{"formula": "non-crystalline In-Ga oxide of metal composition In:Ga = 2:1", "case": "In atom (bonded to 6 O; 3.81 Å from the defect) at interstitial H (charge -1; as a hydroxyl; nearest metals Ga at 2.5 Å, In at 2.6 Å, In at 2.7 Å, Ga at 2.8 Å and In at 3.5 Å)", "xc": "r2SCAN meta-GGA", "remark": "not checked against measurements; a learned potential made the glass; it may ionize in a larger cell; metals trap two of the electrons, and in HSE06 such forms are almost never as stable as charge +1; without the cell's charged background, about 0.2 eV higher per unit of positive charge; with the core hole its sign may differ", "initial-state ΔBE(In 1s) vs. the In mean in the defect-free film [eV]": -0.02, "defect-induced initial-state shift in the In 1s binding energy of the same atom [eV]": 0.05}
{"formula": "fluorinated (111) facet of bixbyite In₂O₃ carrying 3.4 F per square nanometre", "case": "reaction In(OH)* + 2 F* → In vacancy + InF2(OH)(g) at a top In atom (originally bonded to 3 O and 3 F), 1.78 nm² slab cell", "xc": "rev-vdW-DF2//r2SCAN+rVV10", "remark": "not checked against measurements", "E_des of the etch product [eV]": 5.64}
{"formula": "4H-SiC", "sg": "P63mc", "case": "N on C's site next to a vacancy of C, on the hexagonal site of C and the quasi-cubic site of C, net spin 0 μB at charge +1 and 1 μB at charge 0, in a metastable form at charge 0", "xc": "HSE06 hybrid DFT", "remark": "such values missed their lab check", "full width at half maximum of the emission band at 0 K for hole capture at charge 0 [eV]": 0.38}
{"formula": "the gas-phase abstraction Ir(acac)(cod) + CH3 → Ir(cyclo[CH2CH2CHCHCH2CHCHCH])(acac) + CH4", "case": "acac: acetylacetonate, cod: 1,5-cyclooctadiene", "xc": "r2SCAN-D4//ωB97X-D3(BJ)", "remark": "the same calculation in ωB97M-V missed its lab check on transition metals' reaction enthalpies", "enthalpy of reaction at 298 K [kJ mol⁻¹]": -60.6}
{"formula": "Mo(110)-(2×1) with 0.5 ML of O in threefold hollow sites", "case": "surface O atom (bonded to 3 Mo, and to Ti of the adsorbate; 0.1 Å above the adsorbate-free surface's top heavy atom; one of 2 alike) beside reacted Ti(OiPr)4 (split into C9H21O3Ti (on Mo and O) and C3H7O (on Mo)), areal coverage of 0.55 per square nanometer", "xc": "RPBE ΔSCF on r2SCAN+rVV10 geometries", "remark": "its lab check passed, but had no case like this; other products may be lower", "BE(O 1s) relative to the Fermi edge with single-line experimental calibration [eV]": 530.59}
{"formula": "isolated Sn atom adsorbed on the basal plane of single-layer 1T-ZrS₂", "xc": "r2SCAN+rVV10", "remark": "this method missed its lab check on barriers; may depend on the cell and k-mesh", "Ed (hopping, easiest direction) [eV]": 0.455}
{"formula": "wurtzite GaN", "sg": "P63mc", "case": "As on N's site next to Fe on Ga's site, charge 0, spin 5/2, about C3v symmetry, nucleus: Ga with 4 N at 1.93 to 1.97 Å, 2.89 Å from the atom with the most spin, mean of 3 alike", "xc": "PBEsol on HSE06 geometries", "⁶⁹Ga quadrupole coupling constant [MHz]": -7.41, "∫(ρ↑ − ρ↓) dV over the atom's Voronoi cell [electrons]": 0.011}
{"formula": "Al(CH₃)Cl₂ adsorbed on RuAl(110) exposing both Al and Ru atoms", "xc": "rev-vdW-DF2", "remark": "this method missed its lab check", "adsorption energy (negative values indicate binding) [eV]": -2.13, "formation energy (reference phases: Al(s), CH₄(g), HCl(g), H₂(g)) [eV]": -3.67}
{"formula": "zirconium-doped wurtzite ZnO (4.17% of the cation sites) with 4.17% compensating cation vacancies", "case": "fully relaxed, single Zn₄₄Zr₂O₄₈ SQS", "xc": "DFT (PBEsol)", "remark": "not checked against measurements; the gap is narrow, which makes responses unsure", "ε⊥^S (static, E ⊥ c)": 10.16, "ε33^S (static)": 11.94}
{"formula": "non-crystalline In-Ga oxide of metal composition In:Ga = 1:5", "case": "Ga atom (bonded to 4 O; 3.41 Å from the defect) at an O vacancy holding one H (charge +1; as H on metal; the missing O was bonded to 3 Ga; nearest metals Ga at 1.7 Å, Ga at 2.1 Å, Ga at 2.2 Å, Ga at 3.4 Å and Ga at 3.6 Å)", "xc": "HSE06 on r2SCAN geometries", "remark": "such values missed their lab check; a learned potential made the glass; the structure isn't a minimum in HSE06", "NQCC C_Q for Ga-71 [MHz]": 21.8}
{"formula": "clean InSb(110) surface", "case": "neutral Zn atom on In's site, in-plane supercell area 1.80 nm²", "xc": "rev-vdW-DF2//r2SCAN+rVV10", "remark": "r2SCAN+rVV10 missed its lab check", "E_seg(6→surface), negative = favourable [eV]": 0.22, "ΔE_seg(L6→L2), negative for favourable segregation [eV]": 0.12, "6th-to-3rd-layer segregation energy, negative when segregation is favoured [eV]": 0.02, "segregation energy from the sixth to the fourth atomic layer, negative if favourable [eV]": 0.00}
{"formula": "reaction Ru(cymene)(tmm)* → Ru(cyclo[C(C(CH3)2)CHCHC(CH3)CHCH])(tmm)* + H* on Ru(0001) precovered with 7.5 NH per nm²", "case": "1.59 nm² cell, cymene: p-cymene, tmm: trimethylenemethane", "xc": "harmonic transition-state theory on RPBE//rev-vdW-DF2", "remark": "the layer has a lower arrangement that the search missed; may be too fast, as any rise to the separated fragments isn't counted; the reactant is unbound in this method, so this means little", "log10 of the forward rate coefficient in s⁻¹ at 200 °C": -16.4, "log10 of the forward rate coefficient in s⁻¹ at 300 °C": -11.4, "log10 of the forward rate coefficient in s⁻¹ at 400 °C": -7.9}
{"formula": "ordered Hf₀.₅Zr₀.₅O₂", "sg": "Pc", "case": "F_O–Y_Zr, polar orthorhombic phase, Hf and Zr in alternate (001) planes, charge -2, on the O site with 2 Zr at 2.04 to 2.16 Å and 1 Hf at 2.13 Å, atom: Y with 1 F at 2.19 Å and 6 O at 2.21 to 2.41 Å, part of the defect", "xc": "r2SCAN meta-GGA", "QTAIM atomic charge of Y in the ground state [e]": 2.23}
{"formula": "the third transition state in the aqueous cleavage of the Si-Si bond of SiH2-Si on an edge of a ten-atom cage cut from silicon and capped with H, as on a (100) face (a cluster model of silicon) by HF", "case": "3 further explicit waters, etchant at 1 mol/L, associative path; at this point: H transfer", "xc": "B3LYP-D4/C-PCM", "Si–Si distance to the leaving group [Å]": 3.574, "absolute value of the imaginary frequency [cm^-1]": 536}
{"formula": "amorphous indium gallium zinc oxide with an atomic ratio of In:Ga:Zn = 1:2:1", "case": "O atom (bonded to 1 In, 1 Ga and 1 Zn; 3.72 Å from the defect) at interstitial H (charge +1; as a hydroxyl; nearest metals Ga at 2.4 Å, Ga at 2.5 Å, Zn at 2.9 Å, In at 3.1 Å and Ga at 3.2 Å)", "xc": "r2SCAN meta-GGA", "remark": "not checked against measurements; a learned potential made the glass; without the cell's charged background, about 0.2 eV higher per unit of positive charge; with the core hole its sign may differ", "initial-state ΔBE(O 1s) vs. the O mean in the defect-free film [eV]": -0.07, "defect-induced initial-state shift in the O 1s binding energy of the same atom [eV]": -0.28}
{"formula": "aqueous [NiI₂(H₂O)₄] complex", "case": "octahedrally coordinated, triplet spin state", "xc": "ωB97M-V/SMD//B3LYP-D4 with no outer waters", "IAO-derived charge on the nickel atom [e]": 1.26, "average IAO charge per I ligand [e]": -0.79, "average IAO charge per water ligand [e]": 0.08, "intrinsic atomic orbital (IAO) charge of the most positive hydrogen [e]": 0.427, "spin population on Ni": 1.72}
{"formula": "MFM capacitor at 0 V (ferroelectric: Pca21 Hf₀.₅Zr₀.₅O₂ (111), both electrodes: Pt (111))", "case": "6 cation planes thick, ordered alloy, fcc Pt strained to fit the film, abrupt single-domain model, polarization counted from cubic fluorite, with Al in place of all the outermost cations and 1/2 O removed for each outermost cation at its top interface, polarized toward the top interface", "xc": "TASK on r2SCAN+rVV10 geometries", "remark": "not checked against measurements; an electrode reconstructed; an electrode reconstructed in the reference capacitor", "change in conduction band offset at the top electrode relative to the stoichiometric interface [eV]": 0.57}
{"formula": "Gd-substituted polar orthorhombic HfO₂ with Gd on 12.5% of cation sites and 3.12% of the O sites vacant to compensate it", "case": "(111) film, 0% epitaxial strain, one Hf₂₈Gd₄O₆₂ SQS supercell", "xc": "r2SCAN+rVV10", "remark": "not checked against measurements", "a lattice parameter [Å]": 5.250, "lattice parameter b [Å]": 5.074, "cell parameter c [Å]": 5.125}
{"formula": "adsorbate-free (-111) face of monoclinic-phase ZrO₂", "case": "band of the Hf-Cl stretch of Cl bonded to Hf (one mode per cell) at the reacting site after the step HfCl4 → HfCl3* + Cl*, 1.3 nm² per periodic cell", "xc": "DFT (PBEsol)", "remark": "not checked against measurements; the product may have lower forms; less sure, as it couples to atoms that were held; rough, from few k-points", "sum of the two in-plane components of the infrared intensity per cell [km/mol]": 130}
{"formula": "transgranular (lattice) diffusion of Cu in fcc Au", "xc": "r2SCAN meta-GGA", "remark": "this method missed its lab check", "Q (formation + migration) [eV]": 0.94}
{"formula": "N diffusion along the coincidence interface of Rh(111) with N-terminated TiN(111)", "case": "matched at 16:13 surface cells, rotated by 13.9°, TiN strained by -0.4% and -0.4%", "xc": "DFT (PBEsol)", "remark": "the same calculation in r2SCAN missed its lab check; an idealized interface", "Arrhenius activation energy for diffusion along [-101], including any point-defect formation term [eV]": 1.24, "Arrhenius activation energy for diffusion along [1-21], including any point-defect formation term [eV]": 1.24, "activation energy difference relative to bulk diffusion, along the easiest direction [eV]": -0.15, "activation enthalpy of s·δ·Dgb relative to volume diffusion, lowest-energy direction [eV]": -0.39}
{"formula": "amorphous indium gallium zinc oxide with an atomic ratio of In:Ga:Zn = 2:1:2", "case": "In atom (bonded to 5 O at 2.07 to 2.26 Å), pristine, quenched model 7", "xc": "HSE06 on r2SCAN geometries", "remark": "such values missed their lab check, which had only other elements; a learned potential made the glass", "nuclear quadrupole interaction constant C_Q(¹¹⁵In) [MHz]": 402}
{"formula": "Co substituting for Al at the Σ5 (310)[001] symmetric tilt grain boundary in θ-CuAl2", "case": "1.1 solute atoms per nm²", "xc": "LAK + Landauer transport", "remark": "the same calculation in r2SCAN missed its lab check on pure metals' clean boundaries; may include another fault beside the boundary; may not be converged", "ΔγGB (specific resistance change from the clean GB) [fΩ m²]": 0.132, "ASR (area-specific resistance) [fΩ m²]": 0.656, "average reflection probability R [%]": 37.4, "specific Landauer conductance (per unit area) [×10¹⁵ S/m²]": 0.5697}
{"formula": "Si(100)-(2×1):H with one H per dimer atom", "case": "etch step (*Si)2(*SiH)Si• + CHF3(g) → (*Si)2(*SiH)SiF + CHF2(g) (the dangling bond taking F from CHF3), A_cell = 1.18 nm²", "xc": "transition-state theory on HSE06-D3(BJ)//r2SCAN+rVV10 with a CCSD(T) cluster correction", "remark": "this method missed its lab check on barriers; semilocal DFT tends to lower or remove radicals' barriers", "log10 of the elementary-step rate per free surface site in s⁻¹ from the gas at p = 1 Torr and T = 25 °C": -23.1, "log10 of the elementary-step rate per free surface site in s⁻¹ from the gas at p = 1 Torr and T = 250 °C": -11.8, "log10 of the elementary-step rate per free surface site in s⁻¹ from the gas at p = 1 Torr and T = 600 °C": -5.6, "log10 of the rate constant in s⁻¹ for passage from the adsorbed state through the TS at 25 °C": -14.6, "log10 of the rate constant in s⁻¹ for passage from the adsorbed state through the TS at 250 °C": -2.7}
{"formula": "amorphous Al2O3 on β-Ga2O3(-201)", "case": "O atom (bonded to 3 Ga at 1.89 to 1.93 Å; 2.5 Å from the defect's centre; 6.1 Å into the β-Ga2O3 from the other interface) at an O vacancy (charge +2; 6.0 Å into the β-Ga2O3 from the interface) in a stack", "xc": "HSE06 ΔSCF", "remark": "atoms' shifts narrowly missed their lab check; one small model of the interface; the glass has partly ordered", "O 1s CLS vs. the mean O 1s line in pristine β-Ga₂O₃ [eV]": 0.87}
{"formula": "MoSi₂", "sg": "I4/mmm", "case": "Ca_Mo defect, chemical-potential range limited by precipitation of the pure elements or by vacancies forming spontaneously, without other compounds as competing phases", "xc": "r2SCAN meta-GGA", "remark": "not checked against measurements; may not be converged with the cell's size", "dissolution energy of Ca from bulk Ca (Mo-rich) [eV]": 4.85, "dissolution energy of Ca from bulk Ca (Si-rich) [eV]": 3.44}
{"formula": "polar o-HfO₂ co-doped on the cation sublattice with Ba (6.25%) and Ta (12.5%)", "case": "fully relaxed, single Hf₂₆Ta₄Ba₂O₆₄ SQS", "xc": "r2SCAN+rVV10", "mean strain-clamped static permittivity, electronic plus ionic": 23.8, "low-frequency dielectric constant along [100], the long axis, at constant strain": 21.5, "clamped static relative permittivity along b": 26.0, "clamped static relative permittivity along the polar axis c": 23.9}
{"formula": "ordered Ga₀.₂₅Al₀.₇₅P", "sg": "P-43m", "case": "K_Al defect, ordered alloy", "xc": "DD-RSH-CAM", "K–P nearest-neighbour bond length for charge +3 [Å]": 3.02, "off-centre displacement of the K atom at charge +3 [Å]": 0.95, "K–P nearest-neighbour bond length for charge +1 [Å]": 2.85, "off-centre displacement of the K atom at charge +1 [Å]": 0.68, "K–P nearest-neighbour bond length for charge 0 [Å]": 2.78, "off-centre displacement of the K atom at charge 0 [Å]": 0.71}
{"formula": "rhombohedral perovskite LaAlO₃", "case": "F_O–V_O, at the energy minimum of the migration path", "xc": "r2SCAN meta-GGA", "remark": "rough, as the host's stress is far from linear; the pair may not be bound; a rival form or path lies close; not checked against measurements", "relaxation volume ΔV_rel of the +3 charge state, Fermi energy at the valence band edge [Å^3]": 1.7, "V_rel (q = +3, EF = CBM) [Å^3]": -1.2}
{"formula": "BN", "sg": "F-43m", "case": "vacancy on N's site, q = +1", "xc": "r2SCAN + T-matrix", "remark": "not checked against measurements; the defect's scattering is probably a little low; a charged defect's resonance can depend on the cell's size; a lower structure may have been missed; this charge state may not be the stable one", "lowest-lying phonon scattering resonance frequency, phase-shift derived, sharp or broad [THz]": 12}
{"formula": "amorphous InGaZnO₄ generated with a cooling rate of 3 K/ps", "case": "O atom (bonded to 1 In, 1 Ga and 1 Zn; 2.97 Å from the defect) at an O vacancy holding one H (charge +1; as H on metal; the missing O was bonded to 2 In and 2 Zn; nearest metals Zn at 1.9 Å, In at 2.0 Å, Zn at 2.3 Å, In at 2.4 Å and Ga at 3.4 Å)", "xc": "r2SCAN meta-GGA", "remark": "such values missed their lab check; a learned potential made the glass", "oxygen-17 quadrupolar coupling C_Q [MHz]": 4.33, "EFG asymmetry parameter η": 0.19}
{"formula": "clean Ge(001)-(2×1) surface", "case": "reaction SnH4(g) → SnH3* + H* (dissociative adsorption) at the two atoms of one dimer (bare Ge and bare Ge), in-plane supercell area 2.56 nm²", "xc": "RPBE//r2SCAN+rVV10", "remark": "not checked against measurements", "E_ads before reaction (negative = bound) [eV]": -0.03, "reaction energy relative to the separated reactants [eV]": -1.15}